First-principles data

Formula  System  Method  Remark  ¹¹⁵In C_Q [MHz]  Asymmetry η_Q of the quadrupole coupling tensor
low-density a-InGaZnO4 (ρ = 5.24 g/cm³)  In atom (bonded to 5 O; 3.89 Å from the defect) at interstitial H (charge -1; as H on metal; nearest metals Ga at 1.6 Å, Ga at 2.5 Å, In at 2.7 Å, Ga at 3.2 Å and Ga at 3.8 Å)  r²SCAN  such values missed their lab check, which had only other elements; a learned potential made the glass; usually not the lowest form at this charge  -138  0.76